- ordered Ba0.5Ca0.5In2AsP in P-3m1, no. 164: HSE06 calculated smallest direct band-gap energy E_g,dir 0.68 eV
- WO3 in R3: r2SCAN+U, of the electrons alone, at long wavelengths birefringence Δn 0.012, n 2.081 [measured: WO3 (P21/c): size of the birefringence = 0.42 (single crystal, 298 K, maximum birefringence, modified Chaulnes method), refractive index = 2.5 (single crystal, 298 K, mean of principal indices, modified Chaulnes method)]